crystal & symmetry & case & method & remark & result \\
\hline
TiAu4Ag & C2/m & - & PBEsol+DMFT & - & largest lasting moment of a d shell in the paramagnet 0.307 μB; largest instantaneous moment of a d shell 1.668 μB; mass enhancement of the quasiparticles 1.194 \\
TiZrBi intermetallic & I4/mmm, tetragonal & - & PBEsol+DMFT & - & largest lasting moment of a d shell in the paramagnet 0.534 μB; largest instantaneous moment of a d shell 1.772 μB; mass enhancement of the quasiparticles 1.279 \\
W2VB4 (tungsten vanadium boride) & Immm, orthorhombic & - & PBEsol+DMFT & - & largest lasting moment of a d shell in the paramagnet 0.130 μB; largest instantaneous moment of a d shell 1.786 μB; mass enhancement of the quasiparticles 1.101 \\
ScNb2Mn3 intermetallic & P4/mmm, tetragonal & at 8 GPa & PBEsol+DMFT & doubtful: the result may owe much to the strain of another method's geometry & largest lasting moment of a d shell in the paramagnet 0.483 μB; largest instantaneous moment of a d shell 1.950 μB; mass enhancement of the quasiparticles 1.471 \\
WNi2Pt2 intermetallic & C2/m, monoclinic & - & PBEsol+DMFT & - & largest lasting moment of a d shell in the paramagnet 0.102 μB; largest instantaneous moment of a d shell 1.035 μB; mass enhancement of the quasiparticles 1.245 \\
LiRh intermetallic & P-6m2, hexagonal & - & PBEsol+DMFT & - & largest lasting moment of a d shell in the paramagnet 0.180 μB; largest instantaneous moment of a d shell 1.210 μB; mass enhancement of the quasiparticles 1.319 \\
Ir2Ni4In2BC & I4/mmm & - & PBEsol+DMFT & - & largest lasting moment of a d shell in the paramagnet 0.066 μB; largest instantaneous moment of a d shell 1.005 μB; mass enhancement of the quasiparticles 1.211 \\
TaVPt2 intermetallic & P4/mmm, tetragonal & - & PBEsol+DMFT & - & largest lasting moment of a d shell in the paramagnet 0.420 μB; largest instantaneous moment of a d shell 1.927 μB; mass enhancement of the quasiparticles 1.254 \\
Sc2RuPt intermetallic & P4/mmm, tetragonal & +2% biaxial strain in the (100) plane & PBEsol+DMFT & - & largest lasting moment of a d shell in the paramagnet 0.033 μB; largest instantaneous moment of a d shell 1.422 μB; mass enhancement of the quasiparticles 1.017 \\
WRh2Cu intermetallic & Fmmm, orthorhombic & - & PBEsol+DMFT & - & largest lasting moment of a d shell in the paramagnet 0.039 μB; largest instantaneous moment of a d shell 1.245 μB; mass enhancement of the quasiparticles 1.060 \\
ZrRuIrSi2 (zirconium ruthenium iridium silicide) & I-4m2, tetragonal & - & PBEsol+DMFT & - & largest lasting moment of a d shell in the paramagnet 0.060 μB; largest instantaneous moment of a d shell 1.402 μB; mass enhancement of the quasiparticles 1.035 \\
W2VSe4Te2 & P3m1 & - & PBEsol+DMFT & - & largest lasting moment of a d shell in the paramagnet 0.791 μB; largest instantaneous moment of a d shell 2.026 μB; mass enhancement of the quasiparticles 1.605 \\
TiSiC2 & R3m, rhombohedral & at 1.5 GPa & PBEsol+DMFT & - & largest lasting moment of a d shell in the paramagnet 0.037 μB; largest instantaneous moment of a d shell 1.465 μB \\
MnAg2AuS4 (manganese silver gold sulfide) & I-42m, tetragonal & - & PBEsol+DMFT & - & largest lasting moment of a d shell in the paramagnet 2.822 μB; largest instantaneous moment of a d shell 3.225 μB \\
Hf2PdIn intermetallic & P4/mmm, tetragonal & - & PBEsol+DMFT & - & largest lasting moment of a d shell in the paramagnet 0.017 μB; largest instantaneous moment of a d shell 0.821 μB; mass enhancement of the quasiparticles 1.006 \\
monoclinic AlNbO4 & C2/m & - & PBEsol+DMFT & - & largest lasting moment of a d shell in the paramagnet 0.000 μB; largest instantaneous moment of a d shell 1.372 μB \\